{"compound": "AgV4S8", "space_group": "F-43m, cubic", "method": "r²SCAN", "volume-normalised absorption cross-section of a small spherical particle in water over 400–700 nm [μm²/μm³]": 13, "volume-normalised absorption cross-section of a small spherical particle in water over 700–1350 nm [μm²/μm³]": 6.2}
{"compound": "Sr3Pd8Bi", "space_group": "R3m, rhombohedral", "method": "r²SCAN", "volume-normalised absorption cross-section of a small spherical particle in water over 400–700 nm [μm²/μm³]": 17, "volume-normalised absorption cross-section of a small spherical particle in water over 700–1350 nm [μm²/μm³]": 5.6}
{"compound": "hexagonal TmH3", "space_group": "P-3c1, trigonal", "method": "r²SCAN", "volume-normalised absorption cross-section of a small spherical particle in water over 400–700 nm [μm²/μm³]": 3.2, "volume-normalised absorption cross-section of a small spherical particle in water over 700–1350 nm [μm²/μm³]": 0.01}
{"compound": "Ca4Rh3H12", "space_group": "Im-3m, cubic", "method": "r²SCAN", "volume-normalised absorption cross-section of a small spherical particle in water over 400–700 nm [μm²/μm³]": 39, "volume-normalised absorption cross-section of a small spherical particle in water over 700–1350 nm [μm²/μm³]": 14}
{"compound": "AgCu2GeSe4", "space_group": "I-42m, tetragonal", "method": "r²SCAN", "volume-normalised absorption cross-section of a small spherical particle in water over 400–700 nm [μm²/μm³]": 10, "volume-normalised absorption cross-section of a small spherical particle in water over 700–1350 nm [μm²/μm³]": 13}
{"compound": "Mg3Au4In7", "space_group": "C2/m, monoclinic", "method": "r²SCAN", "volume-normalised absorption cross-section of a small spherical particle in water over 400–700 nm [μm²/μm³]": 8.1, "volume-normalised absorption cross-section of a small spherical particle in water over 700–1350 nm [μm²/μm³]": 2.0}
{"compound": "SrAg5", "space_group": "P6/mmm", "method": "r²SCAN", "volume-normalised absorption cross-section of a small spherical particle in water over 400–700 nm [μm²/μm³]": 57, "volume-normalised absorption cross-section of a small spherical particle in water over 700–1350 nm [μm²/μm³]": 3.1}
{"compound": "CaRh4Sb2", "space_group": "P42/mnm, tetragonal", "method": "r²SCAN", "volume-normalised absorption cross-section of a small spherical particle in water over 400–700 nm [μm²/μm³]": 18, "volume-normalised absorption cross-section of a small spherical particle in water over 700–1350 nm [μm²/μm³]": 4.2}
{"compound": "Th2NbB6C3", "space_group": "P6/mmm", "method": "r²SCAN", "volume-normalised absorption cross-section of a small spherical particle in water over 400–700 nm [μm²/μm³]": 18, "volume-normalised absorption cross-section of a small spherical particle in water over 700–1350 nm [μm²/μm³]": 5.0}
{"compound": "SrIn6Ga2", "space_group": "P4/mmm, tetragonal", "method": "r²SCAN", "volume-normalised absorption cross-section of a small spherical particle in water over 400–700 nm [μm²/μm³]": 8.1, "volume-normalised absorption cross-section of a small spherical particle in water over 700–1350 nm [μm²/μm³]": 2.2}
{"compound": "CuAl", "space_group": "Pmma, orthorhombic", "method": "r²SCAN", "volume-normalised absorption cross-section of a small spherical particle in water over 400–700 nm [μm²/μm³]": 7.1, "volume-normalised absorption cross-section of a small spherical particle in water over 700–1350 nm [μm²/μm³]": 3.3}
{"compound": "La2Mg4NiAg", "space_group": "Amm2, orthorhombic", "method": "r²SCAN", "volume-normalised absorption cross-section of a small spherical particle in water over 400–700 nm [μm²/μm³]": 19, "volume-normalised absorption cross-section of a small spherical particle in water over 700–1350 nm [μm²/μm³]": 4.8}
{"compound": "BaPdZnAl", "space_group": "R3m, rhombohedral", "method": "r²SCAN", "volume-normalised absorption cross-section of a small spherical particle in water over 400–700 nm [μm²/μm³]": 36, "volume-normalised absorption cross-section of a small spherical particle in water over 700–1350 nm [μm²/μm³]": 6.0}
{"compound": "Ba2IrAgC", "space_group": "P4/mmm, tetragonal", "method": "r²SCAN", "volume-normalised absorption cross-section of a small spherical particle in water over 400–700 nm [μm²/μm³]": 27, "volume-normalised absorption cross-section of a small spherical particle in water over 700–1350 nm [μm²/μm³]": 5.8}
{"compound": "La6Au5Zn", "space_group": "Immm", "method": "r²SCAN", "volume-normalised absorption cross-section of a small spherical particle in water over 400–700 nm [μm²/μm³]": 32, "volume-normalised absorption cross-section of a small spherical particle in water over 700–1350 nm [μm²/μm³]": 6.5}
{"compound": "Fe2Rh3Cu", "space_group": "P4/mmm, tetragonal", "method": "r²SCAN", "volume-normalised absorption cross-section of a small spherical particle in water over 400–700 nm [μm²/μm³]": 11, "volume-normalised absorption cross-section of a small spherical particle in water over 700–1350 nm [μm²/μm³]": 3.5}
{"compound": "Zr6NbPd5", "space_group": "Immm, orthorhombic", "method": "r²SCAN", "volume-normalised absorption cross-section of a small spherical particle in water over 400–700 nm [μm²/μm³]": 20, "volume-normalised absorption cross-section of a small spherical particle in water over 700–1350 nm [μm²/μm³]": 4.0}
{"compound": "SrRhSb", "space_group": "Pnma, orthorhombic", "method": "r²SCAN", "volume-normalised absorption cross-section of a small spherical particle in water over 400–700 nm [μm²/μm³]": 22, "volume-normalised absorption cross-section of a small spherical particle in water over 700–1350 nm [μm²/μm³]": 10}
{"compound": "BaTe5", "space_group": "Cmmm, orthorhombic", "method": "r2SCAN+rVV10", "volume-normalised absorption cross-section of a small spherical particle in water over 400–700 nm [μm²/μm³]": 16, "volume-normalised absorption cross-section of a small spherical particle in water over 700–1350 nm [μm²/μm³]": 4.2}
{"compound": "MnCo", "space_group": "Pm-3m, cubic", "method": "r²SCAN", "volume-normalised absorption cross-section of a small spherical particle in water over 400–700 nm [μm²/μm³]": 8.9, "volume-normalised absorption cross-section of a small spherical particle in water over 700–1350 nm [μm²/μm³]": 8.0}
{"compound": "DyWC2", "space_group": "Pnma, orthorhombic", "method": "r²SCAN", "volume-normalised absorption cross-section of a small spherical particle in water over 400–700 nm [μm²/μm³]": 14, "volume-normalised absorption cross-section of a small spherical particle in water over 700–1350 nm [μm²/μm³]": 6.8}
{"compound": "CaZn2In2", "space_group": "I4/mmm, tetragonal", "method": "r²SCAN", "volume-normalised absorption cross-section of a small spherical particle in water over 400–700 nm [μm²/μm³]": 11, "volume-normalised absorption cross-section of a small spherical particle in water over 700–1350 nm [μm²/μm³]": 6.8}
{"compound": "Zr2Sb", "space_group": "I4/mmm, tetragonal", "method": "r²SCAN", "volume-normalised absorption cross-section of a small spherical particle in water over 400–700 nm [μm²/μm³]": 18, "volume-normalised absorption cross-section of a small spherical particle in water over 700–1350 nm [μm²/μm³]": 5.2}
{"compound": "LaGa2Al", "space_group": "C2/m", "method": "r²SCAN", "volume-normalised absorption cross-section of a small spherical particle in water over 400–700 nm [μm²/μm³]": 11, "volume-normalised absorption cross-section of a small spherical particle in water over 700–1350 nm [μm²/μm³]": 4.1}
{"compound": "Sc2ZrN2", "space_group": "Immm, orthorhombic", "method": "r²SCAN", "volume-normalised absorption cross-section of a small spherical particle in water over 400–700 nm [μm²/μm³]": 26, "volume-normalised absorption cross-section of a small spherical particle in water over 700–1350 nm [μm²/μm³]": 8.2}
{"compound": "Y2Zn2Ga", "space_group": "C2/m, monoclinic", "method": "r²SCAN", "volume-normalised absorption cross-section of a small spherical particle in water over 400–700 nm [μm²/μm³]": 21, "volume-normalised absorption cross-section of a small spherical particle in water over 700–1350 nm [μm²/μm³]": 6.1}
{"compound": "Ba2CaAl2Ge2", "space_group": "Immm, orthorhombic", "method": "r²SCAN", "volume-normalised absorption cross-section of a small spherical particle in water over 400–700 nm [μm²/μm³]": 13, "volume-normalised absorption cross-section of a small spherical particle in water over 700–1350 nm [μm²/μm³]": 4.3}
{"compound": "NbNiB", "space_group": "C2/m, monoclinic", "method": "r²SCAN", "volume-normalised absorption cross-section of a small spherical particle in water over 400–700 nm [μm²/μm³]": 12, "volume-normalised absorption cross-section of a small spherical particle in water over 700–1350 nm [μm²/μm³]": 4.8}
{"compound": "BaYNi2P2", "space_group": "P-3m1", "method": "r²SCAN", "volume-normalised absorption cross-section of a small spherical particle in water over 400–700 nm [μm²/μm³]": 26, "volume-normalised absorption cross-section of a small spherical particle in water over 700–1350 nm [μm²/μm³]": 7.5}
{"compound": "CaGa2Al6", "space_group": "P4/mmm, tetragonal", "method": "r²SCAN", "volume-normalised absorption cross-section of a small spherical particle in water over 400–700 nm [μm²/μm³]": 6.7, "volume-normalised absorption cross-section of a small spherical particle in water over 700–1350 nm [μm²/μm³]": 2.6}
{"compound": "TiMnRhIr", "space_group": "F-43m, cubic", "method": "r²SCAN", "volume-normalised absorption cross-section of a small spherical particle in water over 400–700 nm [μm²/μm³]": 8.7, "volume-normalised absorption cross-section of a small spherical particle in water over 700–1350 nm [μm²/μm³]": 3.6}
{"compound": "Sc5Pt4Au", "space_group": "P4/mmm, tetragonal", "method": "r²SCAN", "volume-normalised absorption cross-section of a small spherical particle in water over 400–700 nm [μm²/μm³]": 32, "volume-normalised absorption cross-section of a small spherical particle in water over 700–1350 nm [μm²/μm³]": 5.2}